First-principles data

gaseous CoCp(N2)⁻, anion of: (cyclopentadienyl)(dinitrogen)cobalt by ωB97M-V//ωB97X-D3(BJ) (remark: spin-contaminated) -> ground-state spin multiplicity (2S + 1) 2
gaseous Co(MeCp)(C4H6), C4H6: butadiene by ωB97M-V//PBE0-D3(BJ) -> ground-state multiplicity 1